DFT results

## P42/nmc tetragonal ZrO2:(Al,Cl), Al on 6.25% of cation sites, Cl on 3.12% of anion sites, cell and ions relaxed to zero stress, single Zr30Al2O62Cl2 SQS cell
LDA results
remark: the same calculation in r2SCAN+rVV10 missed its lab check
energy relative to the polar Pca21 phase: -9.5 meV per formula unit